Computed values

Within DFT-HSE06, the Mg–F complex (Mg<sub>Si</sub>–F<sub>i</sub>) in 4H-SiC (space group P6<sub>3</sub>mc, hexagonal) (4H polytype, charge +1, spin 1, on the quasi-cubic site of Si, about Cs symmetry, nucleus: C with 3 Si at 1.85 to 1.87 Å and 1 Mg at 2.12 Å, with the most spin, mean of 2 alike) is found to have a ¹³C hyperfine tensor eigenvalue with the smallest absolute value of -0.58 MHz, a ¹³C hyperfine principal value A<sub>2</sub> (intermediate in magnitude) of -0.95 MHz, a ¹³C hyperfine tensor eigenvalue with the largest absolute value of 78.6 MHz and a part of the ¹³C hyperfine constant a<sub>iso</sub> due to core-electron spin polarization of -30.7 MHz.
A top Si atom (originally bonded to 3 N and 1 F) carrying 1 CF3COO (the surface has 1 F fewer) on (0001) face of beta-Si<sub>3</sub>N<sub>4</sub> bearing 6.0 fluorine atoms and 6.0 NH per square nanometer (1.50 nm^2 surface supercell) was studied in r2SCAN+rVV10, where its Bader charge of the Si atom equals 3.25 e, its net Bader charge of all ligands equals -0.88 e, its displacement of the Si atom toward the vacuum equals -0.02 angstrom, its shortest bond length between the Si atom and the surface equals 1.69 angstrom and its number of surface bonds retained by the Si atom equals 3.
Within r2SCAN+rVV10, a free-standing (001) slab of antipolar orthorhombic (Pbca) Hf<sub>0.5</sub>Zr<sub>0.5</sub>O<sub>2</sub> with 6 cation layers (Miller indices referred to a 10.0 × 5.2 × 5.1 Å cell, alternating Hf and Zr planes, 2 HF adsorbed per 53 Å² cell on each surface) (remark: not checked against measurements) is found to have a mean bond length of surface oxygen with 4 cation neighbours of 2.19 angstrom, an average Bader charge of 4-fold coordinated surface O of -1.35 e, an avg. M–OH bond length (surface OH, bound to 2 cations) of 2.18 angstrom and an average Bader charge of surface OH bonded to 2 cations of -0.67 e.
Within DFT-r2SCAN, the P–vacancy complex (P<sub>Si</sub>–V<sub>O</sub>) in zircon-type ZrSiO<sub>4</sub> (net charge +1 e) (remark: such values missed their lab check, which had only other elements) is found to have a Zr 3d binding energy shift relative to defect-free bulk in the initial-state approximation (single atom 2.6 Å from the defect centre) of 0.39 eV, a Zr 3d binding energy shift relative to defect-free bulk in the initial-state approximation (single atom 2.8 Å from the defect centre) of 0.53 eV and a Zr 3d binding energy shift relative to defect-free bulk in the initial-state approximation (single atom 3.6 Å from the defect centre) of 0.29 eV.